Simulation summary

## Ru(0001), with a quarter layer of O in hcp hollows (2×2), C atom (in C9H9O3Ru; bonded to 3 C and Ru; one of 2 alike) of the adsorbed product of the step Ru(dmbd)(CO)3 → C9H9O3Ru* + H* (Ru(dmbd)(CO)3 dissociates at a C-H bond of one of the diene's methyls; dmbd = 2,3-dimethylbutadiene), coverage 0.99 per nm²
r²SCAN on r²SCAN+rVV10 geometries results
remark: the product may have lower forms
net Bader charge of the carbon atom in the ground state: -0.16 e
QTAIM charge of C in the presence of the core hole, including the hole's charge: -1.20 e
number of electrons gained by the adsorbate on core-hole formation from Bader analysis, which overestimates the charge transfer: 0.84
initial-state C 1s CLS range over like atoms (max − min): 0.12 eV

## a-Si$_3$N$_4$ with 4.3 NH$_2$ sites and 4.3 NH sites per nm² of surface, C atom (in C4F5; bonded to 2 C and F; C-C 1.35 to 1.43 Å, C-F 1.36 Å) of reacted hexafluorobutadiene (split into C4F5 (on N) and F (on Si)), θ = 0.86 nm⁻²
r²SCAN on r²SCAN+rVV10 geometries results
remark: one small patch, and a learned potential made the glass; the surface is metastable, as it has a lower form; other products may be lower
net Bader charge of the carbon atom in the ground state: 0.68 e
QTAIM charge of C in the presence of the core hole, including the hole's charge: -0.57 e
number of electrons gained by the adsorbate on core-hole formation from Bader analysis, which overestimates the charge transfer: 0.36

## gaseous isobutene, C atom (bonded to 3 H and C; one of 2 alike), isolated molecular species
r²SCAN on r²SCAN+rVV10 geometries results
net Bader charge of the carbon atom in the ground state: 0.00 e
QTAIM charge of C in the presence of the core hole, including the hole's charge: -1.13 e

## gaseous tris(ethylcyclopentadienyl)yttrium (Y(EtCp)3), C atom (bonded to 3 C and Y; one of 3 alike), isolated molecular species
r²SCAN on r²SCAN+rVV10 geometries results
net Bader charge of the carbon atom in the ground state: -0.17 e
QTAIM charge of C in the presence of the core hole, including the hole's charge: -1.28 e

## 0.25 ML O(fcc)/Ir(111)-(2×2), C atom (bonded to 3 F and C; one of 2 alike) of intact adsorbed hexafluoroacetylacetone (enol), θ = 0.98 nm⁻²
r²SCAN on r²SCAN+rVV10 geometries results
remark: a bond of the surface opens
net Bader charge of the carbon atom in the ground state: 1.88 e
QTAIM charge of C in the presence of the core hole, including the hole's charge: 0.92 e
number of electrons gained by the adsorbate on core-hole formation from Bader analysis, which overestimates the charge transfer: 0.60
initial-state C 1s CLS range over like atoms (max − min): 0.15 eV

## (101) surface of α-cristobalite SiO$_2$ with a single-silanol density of 4.9 nm⁻², C atom (in a molecule with no bond to the surface; bonded to 3 H and C; one of 4 alike) of intact adsorbed SiH2(NEt2)2, θ = 0.61 nm⁻²
r²SCAN on r²SCAN+rVV10 geometries results
net Bader charge of the carbon atom in the ground state: -0.04 e
QTAIM charge of C in the presence of the core hole, including the hole's charge: -1.09 e
number of electrons gained by the adsorbate on core-hole formation from Bader analysis, which overestimates the charge transfer: 0.05
initial-state C 1s CLS range over like atoms (max − min): 0.42 eV

## gaseous bis(1-dimethylamino-2-propoxo)nickel (Ni(dmap)2), C atom (bonded to H, O and 2 C; one of 2 alike), isolated molecule
r²SCAN on r²SCAN+rVV10 geometries results
net Bader charge of the carbon atom in the ground state: 0.68 e
QTAIM charge of C in the presence of the core hole, including the hole's charge: -0.50 e

## clean NiAl(110) surface, C atom (bonded to 3 H and N; one of 4 alike) of intact adsorbed SiMe2(NMe2)2, θ = 1.08 nm⁻²
r²SCAN on r²SCAN+rVV10 geometries results
net Bader charge of the carbon atom in the ground state: 0.27 e
initial-state C 1s CLS range over like atoms (max − min): 0.11 eV

## Si(100)-(2×1) with every dimer capped by one OH and one H, the OH groups aligned on one side of the row, C atom (in a molecule with no bond to the surface; bonded to H, O and 2 C) of intact adsorbed iPrOH, θ = 0.85 nm⁻²
r²SCAN on r²SCAN+rVV10 geometries results
net Bader charge of the carbon atom in the ground state: 0.51 e
QTAIM charge of C in the presence of the core hole, including the hole's charge: -0.60 e
number of electrons gained by the adsorbate on core-hole formation from Bader analysis, which overestimates the charge transfer: 0.08

## clean m-HfO$_2$($\bar{1}$11), C atom (bonded to 3 H and Si; one of 6 alike) of intact adsorbed SiMe3(NHSiMe3), θ = 0.76 nm⁻²
r²SCAN on r²SCAN+rVV10 geometries results
remark: at best metastable, as a reacted form is lower
net Bader charge of the carbon atom in the ground state: -0.72 e
QTAIM charge of C in the presence of the core hole, including the hole's charge: -1.36 e
number of electrons gained by the adsorbate on core-hole formation from Bader analysis, which overestimates the charge transfer: 0.10
initial-state C 1s CLS range over like atoms (max − min): 0.55 eV

## clean GaAs(110) surface, C atom (in C2H5; bonded to 2 H and C, and to Ga of the surface) of reacted ZnEt2 (split into C2H5Zn (on As) and C2H5 (on Ga)), θ = 0.74 nm⁻²
r²SCAN on r²SCAN+rVV10 geometries results
remark: other products may be lower
net Bader charge of the carbon atom in the ground state: -0.36 e
QTAIM charge of C in the presence of the core hole, including the hole's charge: -1.17 e
number of electrons gained by the adsorbate on core-hole formation from Bader analysis, which overestimates the charge transfer: 0.41

## TiN(111), with a full layer of O in the places of the next N, and H on one O in three, C atom (in C6H18HfN3; bonded to 3 H and N; one of 6 alike) of the adsorbed product of the step O-H* + Hf(NMe2)4 → O-Hf(NMe2)3* + HNMe2, coverage 1.08 per nm²
r²SCAN on r²SCAN+rVV10 geometries results
remark: an idealized termination; the product may have lower forms; the hole is probably overscreened in this small cell
QTAIM charge of C in the presence of the core hole, including the hole's charge: -0.79 e
number of electrons gained by the adsorbate on core-hole formation from Bader analysis, which overestimates the charge transfer: 0.37

## adsorbate-free Mo(110), C atom (bonded to H, N and 2 C; one of 2 alike) of intact adsorbed SiH3(NiPr2), θ = 0.89 nm⁻²
r²SCAN on r²SCAN+rVV10 geometries results
remark: at best metastable, as a reacted form is lower
net Bader charge of the carbon atom in the ground state: 0.38 e
QTAIM charge of C in the presence of the core hole, including the hole's charge: -0.74 e
number of electrons gained by the adsorbate on core-hole formation from Bader analysis, which overestimates the charge transfer: 0.55
initial-state C 1s CLS range over like atoms (max − min): 0.09 eV

## gaseous tetraethoxohafnium (Hf(OEt)4), C atom (bonded to 3 H and C; one of 4 alike), isolated molecular species
r²SCAN on r²SCAN+rVV10 geometries results
net Bader charge of the carbon atom in the ground state: 0.03 e
QTAIM charge of C in the presence of the core hole, including the hole's charge: -1.13 e
initial-state C 1s CLS range over like atoms (max − min): 0.08 eV

## 4H-SiC [P6$_3$mc], boron–carbon complex (B$_{C}$–C$_{i}$), 4H, q = -1, C site (4 × Si at 1.89 Å)
r2SCAN results
QTAIM charge of a single C atom 0.7 Å away from the defect centre: -2.73 e
⟨q$_{Bader}$⟩ over 2 Si atoms at 2.0 Å from the defect centre: 2.74 e
QTAIM charge of a single Si atom 2.1 Å away from the defect centre: 2.61 e
QTAIM charge of a single Si atom 2.4 Å away from the defect centre: 2.62 e
QTAIM charge of a single Si atom 2.5 Å away from the defect centre: 2.71 e
QTAIM charge of a single C atom 2.9 Å away from the defect centre: -2.72 e

## gaseous tris(acetylacetonato)indium (In(acac)3), C atom (bonded to 3 H and C; one of 6 alike), isolated molecule
r²SCAN on r²SCAN+rVV10 geometries results
net Bader charge of the carbon atom in the ground state: -0.03 e
QTAIM charge of C in the presence of the core hole, including the hole's charge: -1.12 e

## adsorbate-free Cu(111), C atom (in C2H5S; bonded to 2 H, C and S) of the adsorbed product of the step EtSH → SEt* + H* (EtSH dissociates at a bond to H), θ = 1.14 nm⁻²
r²SCAN on r²SCAN+rVV10 geometries results
remark: the product may have lower forms
net Bader charge of the carbon atom in the ground state: -0.05 e
QTAIM charge of C in the presence of the core hole, including the hole's charge: -1.04 e
number of electrons gained by the adsorbate on core-hole formation from Bader analysis, which overestimates the charge transfer: 0.59

## adsorbate-free W(110), C atom (in C2H5Zn; bonded to 3 H and C) of reacted ZnEt2 (split into C2H5Zn (on W) and C2H5 (on W)), θ = 0.88 nm⁻²
r²SCAN on r²SCAN+rVV10 geometries results
remark: other products may be lower
net Bader charge of the carbon atom in the ground state: 0.01 e

## clean RuAl(110) surface, C atom (in C2H5Ga; bonded to 3 H and C) of reacted GaEt3 (split into C2H5Ga (on Al and Ru) and 2 × C2H5 (on Ru)), θ = 1.00 nm⁻²
r²SCAN on r²SCAN+rVV10 geometries results
remark: other products may be lower
net Bader charge of the carbon atom in the ground state: 0.03 e

## clean amorphous InGaZnO$_4$ surface, C atom (in C6H18N3Si; bonded to 3 H and N; C-N 1.48 Å) of reacted SiH(NMe2)3 (split into C6H18N3Si (on O and Zn) and H (on Ga)), θ = 0.86 nm⁻²
r²SCAN on r²SCAN+rVV10 geometries results
remark: one small patch, and a learned potential made the glass; other products may be lower
net Bader charge of the carbon atom in the ground state: 0.27 e
QTAIM charge of C in the presence of the core hole, including the hole's charge: -0.79 e
number of electrons gained by the adsorbate on core-hole formation from Bader analysis, which overestimates the charge transfer: 0.13

## Ge(100)-(2×1) with two H atoms per dimer, one at each end, C atom (in C3H9Si; bonded to 3 H and Si; one of 3 alike) of the adsorbed product of the step Ge-H* + SiMe3(NMe2) → Ge-SiMe3* + HNMe2, θ = 0.78 nm⁻²
r²SCAN on r²SCAN+rVV10 geometries results
remark: the product may have lower forms
net Bader charge of the carbon atom in the ground state: -0.74 e
QTAIM charge of C in the presence of the core hole, including the hole's charge: -1.42 e
number of electrons gained by the adsorbate on core-hole formation from Bader analysis, which overestimates the charge transfer: 0.37
initial-state C 1s CLS range over like atoms (max − min): 0.08 eV

## clean NiSi(010) (Pnma setting, b the shortest axis), C atom (bonded to 3 H and C) of intact adsorbed EtCOOH, θ = 0.89 nm⁻²
r²SCAN on r²SCAN+rVV10 geometries results
remark: the thin slab distorts; the surface is metastable, as it has a lower form; at best metastable, as a reacted form is lower; a bond of the surface opens
net Bader charge of the carbon atom in the ground state: 0.00 e
QTAIM charge of C in the presence of the core hole, including the hole's charge: -1.11 e
number of electrons gained by the adsorbate on core-hole formation from Bader analysis, which overestimates the charge transfer: 0.34

## gaseous (tert-butylimido)tris(diethylamido)tantalum (Ta(NtBu)(NEt2)3), C atom (bonded to 3 H and C; C-C 1.53 Å; one of 3 alike), isolated molecular species
r²SCAN on r²SCAN+rVV10 geometries results
net Bader charge of the carbon atom in the ground state: -0.02 e
QTAIM charge of C in the presence of the core hole, including the hole's charge: -1.09 e

## p(2×2) asymmetric-dimer phase of clean Si$_{0.5}$Ge$_{0.5}$(100), C atom (in C2H6N; bonded to 3 H and N; one of 2 alike) of reacted SiMe2(NMe2)2 (split into C4H12NSi (on Ge and Si) and C2H6N (on Si)), θ = 0.82 nm⁻²
r²SCAN on r²SCAN+rVV10 geometries results
remark: one random arrangement of the alloy; other products may be lower
net Bader charge of the carbon atom in the ground state: 0.36 e
QTAIM charge of C in the presence of the core hole, including the hole's charge: -0.79 e
number of electrons gained by the adsorbate on core-hole formation from Bader analysis, which overestimates the charge transfer: 0.15
initial-state C 1s CLS range over like atoms (max − min): 0.20 eV

## amorphous Al2O3 with 7.2 F per nm², C atom (bonded to 3 H and Ga, and to Al of the surface) of intact adsorbed GaMe3, coverage 0.90 per nm²
r²SCAN on r²SCAN+rVV10 geometries results
remark: one small patch, and a learned potential made the glass; the surface is metastable, as it has a lower form; at best metastable, as a reacted form is lower; a bond of the surface opens
net Bader charge of the carbon atom in the ground state: -0.76 e
QTAIM charge of C in the presence of the core hole, including the hole's charge: -1.41 e
number of electrons gained by the adsorbate on core-hole formation from Bader analysis, which overestimates the charge transfer: 0.14

## InP [F$\bar{4}$3m], C substituting for P at the (111) coherent twin boundary, rotational twin, charge state -1
r²SCAN (VASP) results
Bader charge of C at the site nearest the fault plane: -1.2 e
distance from C on the site closest to the fault plane to its nearest In neighbor: 2.242 Å
C off-site displacement (site nearest the fault plane): 0.00 Å
QTAIM charge of C at a site remote from the fault: -1.2 e
smallest carbon–indium separation well away from the fault: 2.242 Å
C off-site displacement (far from the fault plane): 0.00 Å

## hydroxylated wurtzite ZnO(0001), with 5.6 bridging OH per nm², C atom (in C2H5O; bonded to 3 H and C) of reacted EtOH (split into C2H5O (on Zn) and H (on O)), coverage 0.92 per nm²
r²SCAN on r²SCAN+rVV10 geometries results
remark: the slab has an unscreened polarization field; other products may be lower
net Bader charge of the carbon atom in the ground state: -0.01 e
QTAIM charge of C in the presence of the core hole, including the hole's charge: -1.11 e
number of electrons gained by the adsorbate on core-hole formation from Bader analysis, which overestimates the charge transfer: 0.13

## bare AlN(10-10), C atom (bonded to H and 2 C, and to Al of the surface; one of 2 alike) of intact adsorbed RuCp2, coverage 1.08 per nm²
r²SCAN on r²SCAN+rVV10 geometries results
remark: partly dissociated, with a bond stretched by over 18%
net Bader charge of the carbon atom in the ground state: -0.32 e
QTAIM charge of C in the presence of the core hole, including the hole's charge: -1.37 e
number of electrons gained by the adsorbate on core-hole formation from Bader analysis, which overestimates the charge transfer: 0.20

## bare (001) surface of C54-TiSi$_2$, C atom (bonded to H and 2 C, and to Ti of the surface) of intact adsorbed pyridine, θ = 0.64 nm⁻²
r²SCAN on r²SCAN+rVV10 geometries results
remark: the thin slab distorts; the surface is metastable, as it has a lower form
net Bader charge of the carbon atom in the ground state: -0.27 e
QTAIM charge of C in the presence of the core hole, including the hole's charge: -1.33 e
number of electrons gained by the adsorbate on core-hole formation from Bader analysis, which overestimates the charge transfer: 0.87

## gaseous 1,3-diisopropyltriazene (Htriaz), C atom (bonded to H, N and 2 C; C-N 1.46 Å, C-C 1.52 to 1.53 Å), isolated molecule
r²SCAN on r²SCAN+rVV10 geometries results
net Bader charge of the carbon atom in the ground state: 0.44 e
QTAIM charge of C in the presence of the core hole, including the hole's charge: -0.73 e

## CuAl$_2$ [I4/mcm], carbon hopping between interstitial positions, highest saddle point on the [001] migration path, C adjacent to 5 Al and 2 Cu
r2SCAN results
partial charge on carbon from Bader analysis: -2.70 e
C Bader volume: 16.9 Å^3